First-principles data

We ran HSE06 on r²SCAN geometries on an O atom (bonded to 3 In and 1 Zn; to 2 In and 1 Zn without the defect; 3.91 Å from the defect) at an O vacancy (charge 0; the missing O was bonded to 3 In and 1 Ga; nearest metals In at 1.5 Å, Ga at 1.8 Å, In at 2.6 Å, In at 2.7 Å and Ga at 3.2 Å) in a-InGaZnO4 at a low density of 5.53 g/cm³ (remark: such values missed their lab check; a learned potential made the glass; includes a lasting rearrangement of the glass) and found that its NQCC C_Q for ¹⁷O is -2.67 MHz. We ran HSE06 on r²SCAN geometries on an O atom (bonded to 1 In, 1 Ga and 2 Zn; 2.93 Å from the defect) at an O vacancy holding one H (charge +1; as H on metal; the missing O was bonded to 1 Ga and 2 Zn; nearest metals Ga at 1.8 Å, Zn at 2.0 Å, Zn at 2.5 Å, Zn at 3.5 Å and Zn at 3.7 Å) in amorphous In-Ga-Zn-O (In:Ga:Zn = 1:1:2) (remark: such values missed their lab check; a learned potential made the glass) and found that its NQCC C_Q for ¹⁷O is 2.40 MHz. We ran HSE06 on r²SCAN geometries on an O atom (bonded to 4 In at 2.13 to 2.35 Å) (the higher in coupling of 2 such) in amorphous In2O3 (defect-free, quenched sample 1) (remark: such values missed their lab check; a learned potential made the glass; the sign means little, as η is near 1) and found that its NQCC C_Q for ¹⁷O is 3.09 MHz. We ran HSE06 on r²SCAN geometries on an O atom (bonded to 1 In, 1 Ga and 1 Zn at 1.79 to 2.05 Å) in amorphous In-Ga-Zn-O (In:Ga:Zn = 3:2:1) (defect-free quenched configuration #2) (remark: such values missed their lab check; a learned potential made the glass) and found that its NQCC C_Q for ¹⁷O is 5.53 MHz. We ran LAK on r²SCAN geometries on an O atom (bonded to 3 Zn; to 4 Zn without the defect; 2.60 Å from the defect) at interstitial H (charge +1; as a hydroxyl; nearest metals Zn at 2.3 Å, Zn at 2.4 Å, Zn at 2.4 Å, Zn at 2.5 Å and Zn at 2.9 Å) in amorphous In-Zn mixed oxide with a molar In-to-Zn ratio of 1:5 (remark: such values missed their lab check; a learned potential made the glass; includes a lasting rearrangement of the glass) and found that its NQCC C_Q for ¹⁷O is -2.43 MHz. When an O atom (bonded to 2 In and 1 Ga at 1.90 to 2.06 Å) in amorphous In-Ga mixed oxide with a molar In-to-Ga ratio of 1:1 (defect-free quenched configuration #2) is calculated with HSE06 on r²SCAN geometries (remark: such values missed their lab check; a learned potential made the glass), the NQCC C_Q for ¹⁷O is 6.06 MHz. When an O atom (bonded to 4 Zn; 3.27 Å from the defect) at an O vacancy (charge 0; the missing O was bonded to 4 Zn; nearest metals Zn at 1.4 Å, Zn at 1.9 Å, Zn at 1.9 Å, Ga at 3.3 Å and Zn at 3.5 Å) in amorphous Ga-Zn mixed oxide with a molar Ga-to-Zn ratio of 1:5 is calculated with LAK on r²SCAN geometries (remark: such values missed their lab check; a learned potential made the glass), the NQCC C_Q for ¹⁷O is 2.24 MHz. When an O atom (bonded to 2 In and 2 Zn at 1.97 to 2.29 Å) in amorphous In-Ga-Zn-O (In:Ga:Zn = 4:1:1) (defect-free quenched configuration #2) is calculated with r²SCAN (remark: such values missed their lab check; a learned potential made the glass; the sign means little, as η is near 1), the NQCC C_Q for ¹⁷O is -3.19 MHz and the quadrupolar asymmetry is 0.95. We ran r²SCAN on an O atom (neighbours Ga at 1.84 Å (which has 4 O), Ga at 1.96 Å (5 O), Ga at 2.04 Å (4 O); 2.48 Å from the defect) at an O vacancy (charge 0; the missing O was bonded to 3 Ga; nearest metals Ga at 1.4 Å, Ga at 1.6 Å, Ga at 2.1 Å, Ga at 3.0 Å and Ga at 3.4 Å) in Ga2O3 in the amorphous phase (remark: such values missed their lab check; a learned potential made the glass) and found that its NQCC C_Q for ¹⁷O is 6.05 MHz and its quadrupolar asymmetry is 0.84. When an O atom (bonded to 1 In, 1 Ga and 2 Zn at 1.80 to 2.31 Å) in amorphous In-Ga-Zn oxide (In:Ga:Zn = 2:2:1) (defect-free, quenched sample 8) is calculated with r²SCAN (remark: such values missed their lab check; a learned potential made the glass), the NQCC C_Q for ¹⁷O is -3.41 MHz and the quadrupolar asymmetry is 0.39. We ran r²SCAN on an O atom (bonded to 1 Ga and 2 Zn; 3.18 Å from the defect) at interstitial H (charge -1; as a hydroxyl; nearest metals Zn at 2.4 Å, Ga at 2.4 Å, Zn at 2.6 Å, Ga at 2.9 Å and Zn at 3.2 Å) in amorphous In-Ga-Zn oxide (In:Ga:Zn = 1:3:6) (remark: such values missed their lab check; a learned potential made the glass; it may ionize in a larger cell; metals trap two of the electrons, and in HSE06 such forms are almost never as stable as charge +1) and found that its NQCC C_Q for ¹⁷O is 5.25 MHz and its quadrupolar asymmetry is 0.32. When an O atom (bonded to 2 Ga and 1 Zn; 3.52 Å from the defect) at interstitial H (charge -1; as H on metal; nearest metals Ga at 1.6 Å, Ga at 1.7 Å, Ga at 2.9 Å, Ga at 3.1 Å and Ga at 3.2 Å) in amorphous In-Ga-Zn oxide (In:Ga:Zn = 1:4:1) is calculated with HSE06 on r²SCAN geometries (remark: such values missed their lab check; a learned potential made the glass; usually not the lowest form at this charge; the sign means little, as η is near 1), the NQCC C_Q for ¹⁷O is -4.97 MHz.